| Crystal | System | Theory | Remark | Result |
|---|---|---|---|---|
| scission of surface-bound Ir(CH$_2$CHCH$_2$)(CO)$_3$ into surface-bound Ir(CO)$_3$ and CH$_2$CHCH$_2$ on Ir(211) predosed with O to 7.7 atoms/nm² | supercell area of 1.82 nm² | harmonic transition-state theory on optB88-vdW//rev-vdW-DF2 | the same calculation in rev-vdW-DF2 missed its lab check on clean surfaces' barriers; an adsorbed state may be short-lived; it may split as it lands; the barrier may be too high, as the path starts above the reactants' lowest state; a lower path may have been missed; may be too fast, as any rise to the separated fragments isn't counted | base-10 logarithm of the forward reaction rate constant in s⁻¹ at 200 °C 0.9; base-10 logarithm of the forward reaction rate constant in s⁻¹ at 300 °C 3.0; base-10 logarithm of the forward reaction rate constant in s⁻¹ at 400 °C 4.4 |
| MoI$_4$(ads) → MoI$_3$(ads) + I(ads) on Mo(110) at a B precoverage of 23.2 nm⁻² | supercell area of 1.12 nm² | harmonic transition-state theory on rev-vdW-DF2 | this method missed its lab check on clean surfaces' barriers; the saddle is mainly another motion than the bond's breaking; may be too fast, as any rise to the separated fragments isn't counted | base-10 logarithm of the forward reaction rate constant in s⁻¹ at 200 °C 11.5; base-10 logarithm of the forward reaction rate constant in s⁻¹ at 300 °C 11.6; base-10 logarithm of the forward reaction rate constant in s⁻¹ at 400 °C 11.7; log10 of the reactive uptake coefficient per gas-surface collision at T = 300 °C 0.0 |
| decomposition Al(CH$_3$)$_2$Cl* → Al(CH$_3$)Cl* + CH$_3$* at 1.2 iPr-dad nm⁻² precoverage on Al/Ni-terminated NiAl(110) | 1.64 nm² cell, iPr-dad: 1,4-diisopropyl-1,4-diazabutadiene | harmonic transition-state theory on RPBE//rev-vdW-DF2 | may be too fast, as any rise to the separated fragments isn't counted; the reactant is unbound in this method, so this means little | base-10 logarithm of the forward reaction rate constant in s⁻¹ at 200 °C 7.7; base-10 logarithm of the forward reaction rate constant in s⁻¹ at 300 °C 8.5; base-10 logarithm of the forward reaction rate constant in s⁻¹ at 400 °C 9.1 |
| Al(C$_2$H$_5$)$_3$Cl* → Al(C$_2$H$_5$)$_2$Cl* + C$_2$H$_5$* on the Al/Cu-terminated θ-CuAl$_2$(101) surface | - | harmonic transition-state theory on r2SCAN+rVV10//rev-vdW-DF2 | the same calculation in rev-vdW-DF2 missed its lab check on barriers; an earlier saddle may be higher; only an estimate, as no saddle converged | base-10 logarithm of the forward reaction rate constant in s⁻¹ at 200 °C 10.7; base-10 logarithm of the forward reaction rate constant in s⁻¹ at 300 °C 11.1; base-10 logarithm of the forward reaction rate constant in s⁻¹ at 400 °C 11.3; log10 of the reverse rate constant in s⁻¹ at 300 °C, per site at unit coverages 1.7 |
| CH$_2$CHCHCH$_2$* → CH$_2$CHCHCH* + H* on the Al-terminated Ni$_2$Al$_3$(10$\bar{1}$1) surface | - | harmonic transition-state theory on rev-vdW-DF2 | this method missed its lab check on barriers | base-10 logarithm of the forward reaction rate constant in s⁻¹ at 200 °C -4.3; base-10 logarithm of the forward reaction rate constant in s⁻¹ at 300 °C -1.2; base-10 logarithm of the forward reaction rate constant in s⁻¹ at 400 °C 1.0; log10 of the reverse rate constant in s⁻¹ at 300 °C, per site at unit coverages 1.6; log10 of the reactive uptake coefficient per gas-surface collision at T = 300 °C 0.0 |
| reaction Rh(hfac)(CO)2* → Rh(CF3C(O)CC(CF3)O)(CO)2* + H* on Rh(211) precovered with 10.1 H per nm² | 1.78 nm² cell, hfac: hexafluoroacetylacetonate | harmonic transition-state theory on RPBE//rev-vdW-DF2 | the barrier may be far too high, as the path may not begin at the reactant's lowest pose; may be too fast, as any rise to the separated fragments isn't counted; the reactant is unbound in this method, so this means little | base-10 logarithm of the forward reaction rate constant in s⁻¹ at 200 °C 4.2; base-10 logarithm of the forward reaction rate constant in s⁻¹ at 300 °C 5.9; base-10 logarithm of the forward reaction rate constant in s⁻¹ at 400 °C 7.2 |
| reaction RuCl2(CO)3* → RuCl2(CO)2* + CO* on Ru/Si-terminated CsCl-type RuSi(110) precovered with 4.1 I per nm² | supercell area of 0.97 nm² | harmonic transition-state theory on r2SCAN+rVV10//rev-vdW-DF2 | the same calculation in rev-vdW-DF2 missed its lab check on clean surfaces' barriers; may be too fast, as any rise to the separated fragments isn't counted | base-10 logarithm of the forward reaction rate constant in s⁻¹ at 200 °C -7.5; base-10 logarithm of the forward reaction rate constant in s⁻¹ at 300 °C -4.4; base-10 logarithm of the forward reaction rate constant in s⁻¹ at 400 °C -2.1; log10 of the reactive sticking coefficient at 300 °C, neglecting site blocking by the layer -5.7 |
| reaction Zr(CH3)* + H* → Zr* + CH4* on Al-terminated D023-ZrAl3(110) | - | harmonic transition-state theory on r2SCAN+rVV10//rev-vdW-DF2 | the same calculation in rev-vdW-DF2 missed its lab check on barriers; the saddle is only one stage's, and another may be higher; a lower minimum lies just before the saddle; DFT didn't follow the whole path | log10 of the forward rate constant in s⁻¹ at 200 °C, per site at unit coverages 6.2; log10 of the forward rate constant in s⁻¹ at 300 °C, per site at unit coverages 7.2; log10 of the forward rate constant in s⁻¹ at 400 °C, per site at unit coverages 7.9 |
| SiH$_3$F* → SiH$_3$* + F* on the Ni/Si-terminated NiSi(010) surface (lattice parameters b < a < c) | - | harmonic transition-state theory on r2SCAN+rVV10//rev-vdW-DF2 | the same calculation in rev-vdW-DF2 missed its lab check on barriers | base-10 logarithm of the forward reaction rate constant in s⁻¹ at 200 °C 6.3; base-10 logarithm of the forward reaction rate constant in s⁻¹ at 300 °C 7.4; base-10 logarithm of the forward reaction rate constant in s⁻¹ at 400 °C 8.2; log10 of the reactive uptake coefficient per gas-surface collision at T = 300 °C -0.2 |
| bond scission in Ta(CO)$_3$* to give Ta(CO)$_2$* and CO* on the N-terminated ε-TaN(10$\bar{1}$1) slab | - | harmonic transition-state theory on rev-vdW-DF2 | this method missed its lab check on barriers | base-10 logarithm of the forward reaction rate constant in s⁻¹ at 200 °C 8.7; base-10 logarithm of the forward reaction rate constant in s⁻¹ at 300 °C 9.3; base-10 logarithm of the forward reaction rate constant in s⁻¹ at 400 °C 9.8; log10 of the reverse rate constant in s⁻¹ at 300 °C, per site at unit coverages 9.7 |
| (CH$_3$)$_3$CNH$_2$(ads) → CH$_3$C(CH$_2$)(CH$_3$)NH$_2$(ads) + H(ads) on Ru(0001) at a F precoverage of 11.8 nm⁻² | supercell area of 1.02 nm² | harmonic transition-state theory on rev-vdW-DF2 | this method missed its lab check on clean surfaces' barriers; the barrier may be too high, as the path starts above the reactants' lowest state; may be too fast, as any rise to the separated fragments isn't counted | base-10 logarithm of the forward reaction rate constant in s⁻¹ at 200 °C -0.8; base-10 logarithm of the forward reaction rate constant in s⁻¹ at 300 °C 1.4; base-10 logarithm of the forward reaction rate constant in s⁻¹ at 400 °C 2.9 |
| SiH$_3$–Cl bond-breaking step SiH$_3$Cl* → SiH$_3$* + Cl* on Si-terminated t-MoSi$_2$(112) with 9.7 CO nm⁻² preadsorbed | supercell area of 1.24 nm² | harmonic transition-state theory on rev-vdW-DF2 | this method missed its lab check on clean surfaces' barriers; the surface itself rearranges; the layer rearranges into a lower form than its reference; an adsorbed state may be short-lived; the layer has a lower arrangement that the search missed; counts from the reactant's rearranged layer; the top may be too high, as its layer is in a higher form than the reactant's; may include a further rebuilding of the surface; only an estimate, as no saddle converged | base-10 logarithm of the forward reaction rate constant in s⁻¹ at 200 °C -8.9; base-10 logarithm of the forward reaction rate constant in s⁻¹ at 300 °C -5.5; base-10 logarithm of the forward reaction rate constant in s⁻¹ at 400 °C -3.0 |